Simulation summary

1. COS on β-Si3N4(0001) with surface coverages of 6.0 NH2/nm² and 6.0 NH/nm², molecular adsorption, coverage 0.67 nm⁻²: r2SCAN+rVV10 minimum non-bonding separation of adsorbate S from surface N 3.33 Å, maximum adsorption-induced S–C bond length change -0.004 Å, maximum adsorption-induced C–O bond length change 0.003 Å